At the DFT-r2SCAN level, C(As) in cubic boron arsenide (q = -1) shows an onsite force constant Φii of the carbon atom along any direction of 19.0 eV/Å².
According to DFT-r2SCAN, C(P) in zinc-blende indium(III) phosphide (F-43m, cubic) (q = -1) has an onsite force constant Φii of the carbon atom along any direction of 12.6 eV/Å².
At the DFT-PBEsol level, C(O) in rutile germanium oxide (P42/mnm, tetragonal) (electrically neutral) shows an on-site force constant of C along the softest direction of 8.0 eV/Å², a C self-force constant in the principal direction of intermediate stiffness of 20.5 eV/Å² and a C self-force constant along the stiffest principal axis of 32.9 eV/Å².
At the DFT-HSE06 level, C(O) in MgO (magnesia) (Fm-3m, cubic) (q = +4, C displaced from the lattice site on relaxation, similar to a vacancy–interstitial complex) shows an on-site force constant of C along the softest direction of 27.7 eV/Å², a C self-force constant in the principal direction of intermediate stiffness of 27.7 eV/Å² and a C self-force constant along the stiffest principal axis of 33.7 eV/Å².
At the DFT-PBEsol level, C on O's site in bixbyite In2O3 (Ia-3) (charge -1, 1 unpaired electron) shows an on-site force constant of C along the softest direction of 7.5 eV/Å², a C self-force constant in the principal direction of intermediate stiffness of 12.1 eV/Å² and a C self-force constant along the stiffest principal axis of 20.4 eV/Å².
According to DFT-r2SCAN, C(Ge) in alpha-germanium (electrically neutral) has an onsite force constant Φii of the carbon atom along any direction of 11.3 eV/Å².
At the DFT-PBEsol level, C on Si's site in β-Si3N4 (P63/m) (neutral) (remark: its small supercell probably lowers the symmetry) shows an on-site force constant of C along the softest direction of 24.3 eV/Å², a C self-force constant in the principal direction of intermediate stiffness of 25.9 eV/Å² and a C self-force constant along the stiffest principal axis of 27.6 eV/Å².
According to DFT-r2SCAN, 4H-silicon carbide (4H structure, carbon lattice site with hexagonal local stacking) has an on-site force constant of C along the softest direction of 25.0 eV/Å², a C self-force constant in the principal direction of intermediate stiffness of 25.5 eV/Å² and a C self-force constant along the stiffest principal axis of 25.5 eV/Å².
At the DFT-HSE06 level, C(B) in zinc-blende boron phosphide (zero net charge, N↑ − N↓ = 1) (remark: from a small supercell, whose images affect the defect strongly) shows an onsite force constant Φii of the carbon atom along any direction of 19.3 eV/Å².
According to DFT-r2SCAN, C(i) in c-silicon (net charge: +1, unpaired electrons: 1) has an on-site force constant of C along the softest direction of 3.8 eV/Å², a C self-force constant in the principal direction of intermediate stiffness of 26.2 eV/Å² and a C self-force constant along the stiffest principal axis of 26.3 eV/Å².
At the DFT-r2SCAN level, C(i) in α-aluminium oxide (R-3c, rhombohedral) (q = +4) shows an on-site force constant of C along the softest direction of 23.8 eV/Å², a C self-force constant in the principal direction of intermediate stiffness of 72.8 eV/Å² and a C self-force constant along the stiffest principal axis of 72.8 eV/Å².
According to DFT-r2SCAN, C(Ga) in zinc-blende gallium(III) phosphide (q = +1) has an onsite force constant Φii of the carbon atom along any direction of 12.1 eV/Å².
According to DFT-HSE06, C on In's site in zinc-blende InAs (F-43m) (charge +1) (remark: from a small supercell, whose images affect the defect strongly) has an onsite force constant Φii of the carbon atom along any direction of 10.7 eV/Å².
According to DFT-HSE06, C on B's site in BN (F-43m) (charge +1) has an onsite force constant Φii of the carbon atom along any direction of 43.0 eV/Å².
At the DFT-PBEsol level, C(Ga) in ZB gallium(III) arsenide (zero net charge, N↑ − N↓ = 1) (remark: from a small supercell, whose images affect the defect strongly) shows an on-site force constant of C along the softest direction of 8.6 eV/Å², a C self-force constant in the principal direction of intermediate stiffness of 8.6 eV/Å² and a C self-force constant along the stiffest principal axis of 9.2 eV/Å².
According to DFT-HSE06, C(P) in zinc-blende aluminium phosphide (q = -1) has an onsite force constant Φii of the carbon atom along any direction of 16.2 eV/Å².
According to DFT-PBEsol, C(As) in B3 aluminum arsenide (q = -1) has an onsite force constant Φii of the carbon atom along any direction of 14.6 eV/Å².